Ti4CuSi4 (space group C2/m)
functional: mBEEF
density of states within about 0.4 eV of the Fermi level: 0.445 states/eV per atom

orthorhombic PuBr3 (plutonium tribromide) (space group Cmcm, no. 63)
functional: r²SCAN+D3(BJ)
remark: doubtful
density of states within about 0.4 eV of the Fermi level: 0.579 states/eV per atom
spin polarisation near the Fermi level: 100 %

monoclinic Au3SrGe (space group C2/m, no. 12)
functional: DFT-r2SCAN
density of states within about 0.4 eV of the Fermi level: 0.360 states/eV per atom

cubic GaCuLaMg (space group F-43m, no. 216)
functional: GAM
density of states within about 0.4 eV of the Fermi level: 0.495 states/eV per atom

hexagonal NbBaO3 (space group P63/mmc, no. 194)
functional: DFT-PBEsol
density of states within about 0.4 eV of the Fermi level: 0.216 states/eV per atom

cubic Al4TiHf (space group F-43m, no. 216), Al-site Pb (Pb_Al), 1 in 32
functional: DFT (LDA)
density of states within about 0.4 eV of the Fermi level: 0.484 states/eV per atom

trigonal NbS (niobium monosulfide) (space group P3m1, no. 156), Nb-site Mo (Mo_Nb), 1 in 18
functional: r²SCAN+SOC
density of states within about 0.4 eV of the Fermi level: 0.579 states/eV per atom

tetragonal BiSr4P2 (space group I-42d, no. 122), Bi-site Sn (Sn_Bi), 25% Sn
functional: DFT-HSE06
density of states within about 0.4 eV of the Fermi level: 0.454 states/eV per atom